{"compound": "gaseous Li2(hmds)2(C4H10O)2 in the saturated vapor over solid Li2(hmds)2(C4H10O)2 (C4H10O has SMILES CCOCC)", "system": "P-4n2 phase, molecular solid, 2 formula units in each primitive cell", "method": "rev-vdW-DF2", "remark": "this method missed its lab check on differences between like compounds; melting and decomposition are ignored; this method overstates metal-organics' vapor pressures, on average over tenfold; a very soft mode may overstate the entropy and pressure; this functional's sublimation energies depend on the pseudopotentials", "mole fraction (at the temperature where the vapor pressure is 1 Torr)": 0.12}
{"compound": "gaseous Ag2(thd)2(PEt3)2 in the saturated vapor over solid Ag2(thd)2(PEt3)2", "system": "P-1 phase, molecular solid, 2 formula units in each primitive cell", "method": "rev-vdW-DF2", "remark": "this method missed its lab check on differences between like compounds; melting and decomposition are ignored; this method overstates metal-organics' vapor pressures, on average over tenfold; a very soft mode may overstate the entropy and pressure; this functional's sublimation energies depend on the pseudopotentials", "mole fraction (at the temperature where the vapor pressure is 1 Torr)": 7.4e-05}
{"compound": "gaseous CuC14F21H12O8P2 in the saturated vapor over solid Cu2(C6H6F9O3P)4(O2CCF3)2 (C6H6F9O3P has SMILES FC(F)(F)COP(OCC(F)(F)F)OCC(F)(F)F)", "system": "molecular crystal, space group P21/c, 2 formula units per primitive cell, an ordered model of a disordered crystal", "method": "r²SCAN+rVV10//rev-vdW-DF2", "remark": "the same calculation in rev-vdW-DF2 missed its lab check on differences between like compounds; melting and decomposition are ignored; a very soft mode may overstate the entropy and pressure", "mole fraction (at the temperature where the vapor pressure is 1 Torr)": 1}
{"compound": "gaseous Fe2(C4H14NSi2)4 in the saturated vapor over solid Fe2(C4H14NSi2)4 (C4H14NSi2 has SMILES C[SiH](C)[N-][SiH](C)C)", "system": "molecular crystal, space group P-1, 1 formula unit per primitive cell", "method": "r²SCAN+rVV10//rev-vdW-DF2", "remark": "the same calculation in rev-vdW-DF2 missed its lab check on differences between like compounds; melting and decomposition are ignored; the crystal's bond lengths may be wrong, to judge by measurements", "mole fraction (at the temperature where the vapor pressure is 1 Torr)": 0.61}
{"compound": "gaseous GaC7H16N in the saturated vapor over solid Ga2(C5H10N)2(Me)4 (C5H10N has SMILES [NH-]C1CCCC1)", "system": "molecular crystal, space group P21, hypothetical packing copied from the Al analogue", "method": "rev-vdW-DF2", "remark": "this method missed its lab check on differences between like compounds; melting and decomposition are ignored; this method overstates metal-organics' vapor pressures, on average over tenfold; this functional's sublimation energies depend on the pseudopotentials", "mole fraction (at the temperature where the vapor pressure is 1 Torr)": 0.00014}
{"compound": "gaseous KC3H9OSi in the saturated vapor over solid K4(OSiMe3)4", "system": "F-43c phase, molecular solid, 2 formula units in each primitive cell", "method": "PBE0-D4//rev-vdW-DF2", "remark": "the same calculation in rev-vdW-DF2 missed its lab check on differences between like compounds; melting and decomposition are ignored; this method overstates metal-organics' vapor pressures, on average over tenfold", "mole fraction (at the temperature where the vapor pressure is 1 Torr)": 1.1e-06}
{"compound": "gaseous Ho(O2CtBu)3 in the saturated vapor over solid Ho(O2CtBu)3", "system": "chain structure, space group P63/m, an ordered model of a disordered crystal", "method": "r²SCAN-D4//rev-vdW-DF2", "remark": "the same calculation in rev-vdW-DF2 missed its lab check on differences between like compounds; melting and decomposition are ignored; this method overstates metal-organics' vapor pressures, on average over tenfold; the volume may be wrong, to judge by measurements; a very soft mode may overstate the entropy and pressure", "mole fraction (at the temperature where the vapor pressure is 1 Torr)": 0.84}
{"compound": "gaseous InC6H13O3 in the saturated vapor over solid In2(C4H7O3)2(Me)4 (C4H7O3 has SMILES COC(=O)C(C)[O-])", "system": "molecular crystal, space group P21", "method": "PBE0-D4//rev-vdW-DF2", "remark": "the same calculation in rev-vdW-DF2 missed its lab check on differences between like compounds; melting and decomposition are ignored; this method overstates metal-organics' vapor pressures, on average over tenfold", "mole fraction (at the temperature where the vapor pressure is 1 Torr)": 1.5e-05}